Simulation summary

According to HSE06 hybrid DFT, Ir4Ni (10-11) (R-3m) (7.0-Å-thick slab) (remark: doubtful: it includes the strain energy of another functional's geometry) has a surface energy of 3.16 J/m2. At the PET-MAD-S 1.6 (machine-learned potential) level, LaPtPdIn (11-20) (P-6m2) (4.6-Å-thick slab) shows a surface energy of 1.05 J/m2. At the DFT (PBEsol) level, Sc5Ru4In (110) (P4/mmm) (9.1-Å-thick slab) shows a surface energy of 1.89 J/m2. At the HSEsol+SOC level, the (101) surface of PdTl2 (I4/mcm) (8.7 Å film) (remark: doubtful: it includes the strain energy of another functional's geometry) shows a surface energy of 0.67 J/m2. At the r2SCAN meta-GGA level, Rh2Ni3 (001) (Immm) (12.8-Å-thick slab) shows a surface energy of 2.22 J/m2. According to HSE06 hybrid DFT, GaVO4 (001) (C2/m) (6.2-Å-thick slab) has a surface energy of 0.26 J/m2. According to HISS, LaCu2P2 (100) (I4/mmm) (11.6-Å-thick slab) (remark: doubtful: it includes the strain energy of another functional's geometry) has a surface energy of 1.16 J/m2. According to DFT (PBEsol), the (0001) surface of NbCo3 (R-3m) (8.2 Å film) has a surface energy of 2.84 J/m2. According to HISS, the (10-11) surface of Sc4Co2Cu (R-3m) (11.2 Å film) (remark: doubtful: it includes the strain energy of another functional's geometry) has a surface energy of 1.73 J/m2. According to PET-OMAD-S+D3(BJ) (machine-learned potential), Cd3ZnS3Te (11-20) (P3m1) (8.3-Å-thick slab) has a surface energy of 0.44 J/m2. According to r2SCAN meta-GGA, Ti3Mo2Pt (110) (P4/mmm) (4.4-Å-thick slab) has a surface energy of 2.29 J/m2. At the r2SCAN meta-GGA level, SrGa2Al (001) (Pnma) (11.4-Å-thick slab) shows a surface energy of 0.86 J/m2.